Simulation summary

Within PBEsol on r2SCAN+rVV10 geometries, a free-standing (001) film of 7 cation layers cut from polar orthorhombic (Pca21) HfO2 (polar axis c, bare, faces named by its polarization as cut) (remark: not checked against measurements; the film left that phase as it relaxed, and what it became depends on the search) is found to have an excess energy per surface area (mean of both faces, relative to the crystal) of 1.593 J/m², an energy relative to the bulk monoclinic (P21/c) phase of 432.1 meV per cation and a vacuum level at the polarization's positive face minus that at its negative face of -0.05 eV.
Within LAK on r2SCAN geometries, a Zn atom (neighbours O at 1.92, 1.97, 2.01 and 2.45 Å; nearest metal Zn at 2.93 Å; 3.8 Å from the defect) at an O vacancy holding one H (charge 0; as H on metal; the missing O was bonded to 2 Ga and 1 Zn; nearest metals Zn at 1.8 Å, Ga at 1.8 Å, Ga at 2.4 Å, Ga at 3.0 Å and Ga at 3.3 Å) in amorphous Ga-Zn mixed oxide with a molar Ga-to-Zn ratio of 2:1 (remark: not checked against measurements; a learned potential made the glass; the isotropic part lacks core polarization; this form is never the stable one in HSE06) is found to have an isotropic ⁶⁷Zn hyperfine coupling of -14.7 MHz, a principal ⁶⁷Zn hyperfine value (smallest in size) of -14.1 MHz, a principal ⁶⁷Zn hyperfine value (middle in size) of -14.8 MHz and a principal ⁶⁷Zn hyperfine value (largest in size) of -15.1 MHz.
Within DFT (PBEsol), LuB2C [No. 55] (crystal structure from r2SCAN, cell edges c, a, b in order of increasing length) is found to have a ballistic conductance per area (across the (111) plane) of 0.455 ×10¹⁵ S/m².
Within r2SCAN+rVV10, wurtzite GaN with Ca on 4.17% of the cation sites and Si on 4.17% of the cation sites (stress-free, one quasi-random Ga44Ca2Si2N48 cell) is found to have a mean Bader charge of Ga of 1.66 e, a mean Bader charge of Ca of 1.44 e, a mean Bader charge of Si of 3.14 e and a mean Bader charge of N of -1.72 e.
The hop of a host Hf atom into an adjacent Hf vacancy in HfAl [No. 63] (d = 4.27 Å, Δ(x, y, z) = (0, 0, 1) in fractional coordinates) was studied in PBEsol + a wind-force scattering model (remark: the same calculation in r2SCAN missed its lab check; another atom leaves its site on the way; its sign is often wrong in transition metals), where its electron-wind coefficient K, the wind's effective charge times the resistivity (negative if pushed along the electron flow) (current along the jump) equals -381 μΩ cm.
The Fe_Ti defect in anatase TiO2 (charge +1, spin 3/2, about D2d symmetry, nucleus: Ti with 6 O at 1.91 to 2.01 Å, 3.8 Å from the atom with the most spin, mean of 4 alike) was studied in DD-PBE0 on HSE06 geometries (remark: not checked against measurements; a lower, rearranged state exists), where its quadrupole coupling eQVzz/h of ⁴⁷Ti equals 16.5 MHz.
The O_i defect in alpha-Al2O3 (charge -1, spin 1/2, about C2 symmetry, nucleus: Al with 6 O at 1.84 to 2.06 Å, 1.84 Å from the atom with the most spin, mean of 2 alike) was studied in DD-PBE0 on HSE06 geometries (remark: this charge is never the stable one; the isotropic part lacks core polarization), where its isotropic ²⁷Al hyperfine coupling a equals -13.3 MHz and its axial ²⁷Al hyperfine coupling b (A∥ = a + 2b) equals 0.74 MHz.
Within ωB97M-V/C-PCM//B3LYP-D4, Si–Si backbond rupture by HF2⁻ in an aqueous medium at a Si(100) site modeled as SiH(OH)-Si on an edge of a Si10 cage with H termination (associative pathway, 3 additional explicit waters, etchant concentration 1 mol/L) (remark: this method missed its lab check; the vibrations don't confirm a saddle) is found to have a Gibbs energy barrier at 25 °C (largest rise from the reactants or any minimum reached first) of 53.3 kJ/mol and a log10 of the Eyring rate per bond in s⁻¹ (25 °C, 1 mol/L of etchant) of 3.5.